We ran r2SCAN+rVV10 on trigonal Mg3Si2Te6 [P-31c] and found that its theoretical density is 4.70 g/cm3, its E_hull (compound itself excluded from the hull) is -9 meV atom⁻¹ and its cohesive energy is 3.34 eV/atom. When orthorhombic Ni34Zn12N11 [Cmmm] is calculated with r2SCAN, the theoretical density is 8.24 g/cm3, the E_hull (compound itself excluded from the hull) is 3 meV atom⁻¹, the cohesive energy is 4.18 eV/atom and the N(EF) is 0.52 per eV per atom. When rhombohedral ScIn3O6 [R3] is calculated with r2SCAN, the theoretical density is 6.45 g/cm3, the E_hull (compound itself excluded from the hull) is 37 meV atom⁻¹ and the cohesive energy is 5.14 eV/atom. When orthorhombic MgIn2SnN4 [Pmn21] is calculated with r2SCAN+rVV10, the theoretical density is 6.08 g/cm3, the E_hull (compound itself excluded from the hull) is 2 meV atom⁻¹ and the cohesive energy is 4.06 eV/atom. We ran r2SCAN on NiSi [Pmmn] and found that its theoretical density is 6.37 g/cm3, its E_hull (compound itself excluded from the hull) is 61 meV atom⁻¹, its cohesive energy is 5.07 eV/atom and its N(EF) is 0.25 per eV per atom. Experimentally, NiSi (B31 (MnP type), Pnma) has a density of 5.86 g/cm³. When orthorhombic Sr7Cu16PdO24 [Pmm2] is calculated with r2SCAN+U, the theoretical density is 5.48 g/cm3. We ran r2SCAN on tetragonal HoB4 [P4/mbm] and found that its theoretical density is 6.92 g/cm3, its E_hull (compound itself excluded from the hull) is -128 meV atom⁻¹ and its N(EF) is 0.10 per eV per atom. When it is measured, the density is 6.79 g/cm³ (X-ray). We ran r2SCAN+U on wolframite-type MnMoO4 [P2/c] and found that its theoretical density is 5.20 g/cm3 and its E_hull (compound itself excluded from the hull) is -78 meV atom⁻¹. Experimentally, MnMoO4 (monoclinic, C2/m) has a density of 4.05 g/cm³ (298 K).